{"compound": "cubic diamond (C)", "system": "complex formed by N at a substitutional site and As at a substitutional site, Q = +1, S = 1/2, point group ~Cs", "method": "hybrid DFT (HSE06)", "net spin magnetization summed over all As sites [electrons]": 0.00, "net spin magnetization summed over all C sites [electrons]": 0.83, "net spin magnetization summed over all N sites [electrons]": 0.17}
{"compound": "zincblende GaAs", "space_group": "F-43m, no. 216", "system": "W at an interstitial site, S = 1/2 center, net charge +1, symmetry ~C3v", "method": "DD-PBE0 on HSE06 geometries", "net spin magnetization summed over all As sites [electrons]": 0.24, "net spin magnetization summed over all Ga sites [electrons]": 0.08, "net spin magnetization summed over all W sites [electrons]": 0.67}